When N on O's site in amorphous In-Ga-Zn oxide (In:Ga:Zn = 2:2:1) (at an O site originally bonded to In at 2.05 Å, In at 2.07 Å, In at 2.14 Å) is calculated with HSE06 (remark: a learned potential made the glass; not checked against measurements, and a related check on crystals missed; the RPA puts such levels lower in energy; one site in one model), the trap depth E$_{c}$ − E$_{t}$ (1+/1-) is 0.65 eV.

We ran r2SCAN on O-vacancy defect in an a-In-Ga-O film composition of In:Ga = 2:1 (atomic) (average over samples) (remark: a learned potential made the glass; not checked against measurements; the RPA puts such levels lower in energy; some of its traps are shallow in r2SCAN, and may ionise in a larger cell) and found that its thermodynamic (+2/0) level measured downwards from the conduction band minimum, with the site optimized separately for each charge state is -0.65 eV.

We ran HSE06 (relaxed in HSE06) on the O$_{2}$ interstitial in amorphous In-Zn oxide with a cation ratio of In:Zn = 1:5 (averaged over void-adjacent sites) (remark: a learned potential made the glass; not checked against measurements, and a related check on crystals missed; the sites that gave a value needn't be typical) and found that its trap depth E$_{c}$ − E$_{t}$ (0/2-) is 0.75 eV and its trap depth E$_{c}$ − E$_{t}$ (0/1-) is 1.07 eV.

We ran HSE06 (relaxed in HSE06) on nitrogen substituting for oxygen in amorphous indium gallium zinc oxide (In:Ga:Zn = 10:1:1) (at an O position whose bonds measured 1.84 and 1.86 Å to Ga and 1.94 Å to Zn before the defect was introduced) (remark: a learned potential made the glass; not checked against measurements, and a related check on crystals missed; one site in one model; includes a lasting rearrangement of the glass; the glass itself moved as HSE06 relaxed it) and found that its trap depth E$_{c}$ − E$_{t}$ (0/1-) is 0.04 eV and its trap level E$_{t}$ − E$_{v}$ (0/1-) is 2.19 eV.

When N on O's site in amorphous InGaZnO4 of low density (5.24 g/cm³) (at an O site originally bonded to Ga at 1.82 Å, Zn at 1.90 Å, In at 2.11 Å) is calculated with r2SCAN (remark: a learned potential made the glass; not checked against measurements, and a related check on crystals missed; a single hole may be bound too weakly; one site in one model; includes a lasting rearrangement of the glass), the trap depth E$_{c}$ − E$_{t}$ (0/1-) is 0.53 eV and the trap level E$_{t}$ − E$_{v}$ (0/1-) is 0.98 eV.

We ran dielectric-dependent range-separated hybrid r²SCAN on substitutional Y on the N site (Y_N) in freestanding monolayer h-BN (remark: the same atoms are lower as another defect; the conduction band edge is a weakly bound state; such values missed their lab check) and found that its trap depth E$_{c}$ − E$_{t}$ (1+/0) is 4.24 eV and its trap depth E$_{c}$ − E$_{t}$ (0/1-) is 1.94 eV.

We ran HSE06 (relaxed in HSE06) on F_O in amorphous In-Ga oxide (In:Ga = 3:1) (first shell of the O site before the defect is introduced: Ga at 1.85 Å, In at 2.17, 2.31 and 2.32 Å) (remark: a learned potential made the glass; not checked against measurements; one site in one model; includes a lasting rearrangement of the glass) and found that its trap depth E$_{c}$ − E$_{t}$ (1+/1-) is -1.54 eV.

When a V_O filled by two H in amorphous In-Ga-Zn-O, In:Ga:Zn = 2:1:2 (site-averaged) is calculated with HISS (remark: a learned potential made the glass; not checked against measurements), the trap depth E$_{c}$ − E$_{t}$ (2+/0) is -0.43 eV and the CTL (+2/0) depth from the CBM, including any downhill hop at each charge is -0.31 eV.

We ran HSE06 on an O vacancy occupied by a single H atom in amorphous In-Ga-Zn-O (In:Ga:Zn = 3:1:1) (site-averaged (4 sites), 3 In around each site) (remark: a learned potential made the glass; not checked against measurements; the RPA puts such levels lower in energy; leaves out sites that trap nothing; some of its traps are shallow in r2SCAN, and may ionise in a larger cell) and found that its trap depth E$_{c}$ − E$_{t}$ (1+/1-) is -1.00 eV and its CTL (+1/-1) depth from the CBM, including any downhill hop at each charge is -1.14 eV.

When chlorine substituting for oxygen in amorphous indium gallium zinc oxide (In:Ga:Zn = 4:2:3) (O site, first coordination shell in the undefected structure: 3 In at 2.10, 2.11, 2.18 Å) is calculated with HSE06 (remark: a learned potential made the glass; not checked against measurements; one site in one model; may include the glass's own relaxation; includes a lasting rearrangement of the glass), the trap depth E$_{c}$ − E$_{t}$ (1+/1-) is -1.33 eV.

We ran HSE06 on self-trapped holes (a peroxide at charge +2) in amorphous In-Ga-Zn oxide (In:Ga:Zn = 5:1:3) (on atoms within a few Å of an O site at the top of the valence band, originally bonded to Zn at 1.98 Å, Ga at 1.99 Å, Zn at 2.16 Å, In at 2.16 Å) (remark: a learned potential made the glass; not checked against measurements, and a related check on crystals missed; one site in one model) and found that its trap depth E$_{c}$ − E$_{t}$ (2+/0) is 1.19 eV and its trap level E$_{t}$ − E$_{v}$ (2+/0) is 0.86 eV.

When hydrogen interstitial (H_i) in amorphous In-Zn oxide with In:Zn = 2:1 (average over samples) is calculated with HISS (remark: a learned potential made the glass; not checked against measurements; some of its traps are shallow in r2SCAN, and may ionise in a larger cell), the thermodynamic (+1/-1) level measured downwards from the conduction band minimum, with the site optimized separately for each charge state is -0.56 eV.

We ran HSE06 on oxygen vacancy in amorphous In–Ga–Zn–O (In:Ga:Zn = 1:3:2) (average of 3 O sites with 2 In, 1 Ga and 1 Zn as nearest neighbors) (remark: a learned potential made the glass; not checked against measurements; the RPA puts such levels lower in energy) and found that its trap depth E$_{c}$ − E$_{t}$ (2+/0) is 0.52 eV, its CTL (+2/0) depth from the CBM, including any downhill hop at each charge is 0.46 eV and its depth of the +2/0 charge-transition level below the conduction-band minimum, same site for both charge states is 0.52 eV.

When N_O in amorphous In-Ga oxide (In:Ga = 1:2) (O site, original bond lengths 1.83 Å (Ga), 2.06 Å (In), 2.15 Å (In)) is calculated with HSE06 (remark: a learned potential made the glass; not checked against measurements, and a related check on crystals missed; the RPA puts such levels lower in energy; one site in one model), the trap depth E$_{c}$ − E$_{t}$ (1+/1-) is 0.94 eV.

We ran r2SCAN on oxygen interstitial (O_i) in amorphous In-Zn oxide with In:Zn = 1:1 (site relaxing to an O–O peroxide dimer in the 0 charge state, with neighbors Zn at 1.96 Å and In at 2.13 Å on one end, Zn at 1.92 Å and In at 2.35 Å on the other) (remark: a learned potential made the glass; not checked against measurements, and a related check on crystals missed; a single hole may be bound too weakly; one site in one model; a lower form of another sort isn't counted) and found that its trap depth E$_{c}$ − E$_{t}$ (0/1-) is 0.46 eV, its trap depth E$_{c}$ − E$_{t}$ (1-/2-) is 0.77 eV, its trap level E$_{t}$ − E$_{v}$ (0/1-) is 0.33 eV and its trap level E$_{t}$ − E$_{v}$ (1-/2-) is 0.02 eV.

We ran DD-PBE0 on an O$_{2}$_i molecule in a-In-Ga-Zn-O at an In:Ga:Zn atomic ratio of 4:1:1 (located by a void, where at net charge 0 it sits as triplet molecular O$_{2}$, one end forming a 2.33 Å Zn–O bond and the other O free of metal bonds) (remark: a learned potential made the glass; not checked against measurements, and a related check on crystals missed; one site in one model) and found that its trap depth E$_{c}$ − E$_{t}$ (0/2-) is 0.69 eV, its trap depth E$_{c}$ − E$_{t}$ (0/1-) is 0.62 eV and its trap depth E$_{c}$ − E$_{t}$ (1-/2-) is 0.76 eV.